DFT results

We ran rVV10 on Zr3TiTe8 (space group C2/m) and found that its density of states within about 0.4 eV of the Fermi level is 0.405 states/eV per atom.

We ran r2SCAN+D3(BJ) on a B$_{C}$ center in BaZnCO$_3$F$_2$ (space group P6$_3$/m) (dopant: B, 25%) and found that its net spin moment of the cell is 1 μB and its largest spin moment on one atom is 0.202 μB.

When Y3BiTe2 (space group C2/m) is calculated with MS-B86bl, the density of states within about 0.2 eV of the Fermi level is 0.488 states/eV per atom.

When ordered Hf$_{0.5}$Ti$_{0.5}$Se$_2$ (space group Pc) is calculated with SevenNet-l3i5+D3(BJ) (machine-learned potential), the transverse speed of sound in a polycrystal is 1.994 km/s and the elastic Debye temperature is 241.2 K.

We ran r²SCAN on an In$_{Ag}$ center (next to 10 Ag and 2 Pd) in Pd$_2$Ag$_7$ (space group P-31m) (sublattice concentration 1/21) (remark: doubtful) and found that its density of states within about 0.4 eV of the Fermi level is 0.367 states/eV per atom.

When Rb$_2$TeO$_2$F$_4$ (110) (space group C2/m) (5.2 Å thick film) is calculated with HISS, the electron affinity is 1.17 eV.

We ran PBEsol on a V$_{Au}$[0] center (site 2 of 3) in MnAu$_5$Cu$_2$ (space group Pbam) (periodic cell with 32 atoms) and found that its density of states within about 0.4 eV of the Fermi level is 0.362 states/eV per atom, its spin polarisation near the Fermi level is -20.98 %, its net spin moment of the cell is 16.76 μB and its largest spin moment on one atom is 3.986 μB.

When a Cu$_{Te}$[0] center (next to 3 Ag, 2 Sn and 1 Te) in AgCuSnTe$_3$ (space group P2$_1$/m) (24 atoms per supercell, pure elements as reference) is calculated with BEEF-vdW (remark: doubtful: it includes the strain energy of another functional's geometry), the defect formation energy is 0.62 eV.

We ran r2SCAN+rVV10 on Ir$_4$Ni$_5$ (space group I4/mmm) and found that its density of states within about 0.4 eV of the Fermi level is 1.367 states/eV per atom.

When a Sn$_{Ni}$ center in InNiO$_3$ (space group R3c) (sublattice concentration 1/8) is calculated with HSE06, the calculated widest gap near the Fermi level is 0.598 eV, the calculated gap between filled and empty levels is 0.598 eV and the largest spin moment on one atom is 1.605 μB.

When a V$_{I}$[0] center in a sheet of Mg$_2$MnI$_6$ (periodic cell with 36 atoms) is calculated with HISS, the electron affinity is 2.65 eV.

When CdHg3ZnSe5 (space group Imm2) is calculated with SG4 (remark: doubtful: it includes the strain energy of another functional's geometry), the energy of formation is -0.33 eV per atom.

We ran HSE06 on a V$_{Ga}$[0] center (next to 2 Ga, 5 Hf and 2 Zr) in ordered Hf$_{0.5}$Zr$_{0.5}$Ga (space group C2) (32 atoms per supercell, pure elements as reference) (remark: doubtful: it includes the strain energy of another functional's geometry) and found that its defect formation energy is 3.20 eV.

When the (11-20) surface of NaScS2 (space group R-3m) (5.6 Å film) is calculated with r²SCAN, the surface energy is 0.97 J/m².

We ran PBEsol on SrIn2Bi (space group Pmmn) and found that its energy of formation is -0.36 eV per atom.

We ran N12 on a slab model of the (001) surface of CaPd$_2$Sn (ca. 11 Å thick, in the ordered crystal's own setting) and found that its work function is 2.61 eV.

We ran r2SCAN+rVV10 on a two-dimensional crystal of NiTa$_2$F$_{12}$ (space group P-1) (2-layer-thick film) and found that its cleavage energy is 0.29 J/m².

When ZrTi$_2$Ni$_4$Ge$_4$ (space group Imm2) is calculated with MACE-MPA-0 (machine-learned potential), the bulk modulus is 154 GPa.

When I substituting for Se (site 3 of 3) in MgSe (space group R3m) (1 in 12) is calculated with AK13, the net spin moment of the cell is 1 μB and the largest spin moment on one atom is 0.031 μB.

We ran MS0 on Ag4Hg2SiGeS8 (space group Pm) and found that its onset of strong absorption (10 per μm) is 2.356 eV, its reflectance at 589 nm is 24.23 %, its refractive index at 589 nm is 2.907, its extinction coefficient at 589 nm is 0.286, its refractive index at 193 nm is 2.173 and its extinction coefficient at 193 nm is 1.415.

When HfZrTaTeSe$_5$ (space group Cm) is calculated with r2SCAN+D3(BJ), the volume is 25.2 Å³ per atom.

When Au4Sn3 (space group I-43d) is calculated with r²SCAN, the density of states within about 0.4 eV of the Fermi level is 0.346 states/eV per atom.

We ran PET-OMat-S (machine-learned potential) on Pd$_3$Pt$_3$CoAl$_2$ (space group Cm) and found that its shear modulus (Hill average) is 54.45 GPa, its Young's modulus (Hill average) is 148.1 GPa, its highest zone-centre vibration of the computed cell is 321.5 cm⁻¹, its energy of mixing from Pd6CoAl2 and Pt6CoAl2 in the Fmmm structure is -10.34 meV/atom, its Poisson's ratio (Hill average) is 0.359 and its longitudinal speed of sound in a polycrystal is 4.384 km/s.

We ran r²SCAN on a V$_{Zn}$[0] center in SrAg$_2$Zn (space group R-3m) (periodic cell with 32 atoms) and found that its mean outward shift of the defect site's first shell of neighbours is -0.021 Å and its largest shift of a host atom is 0.072 Å.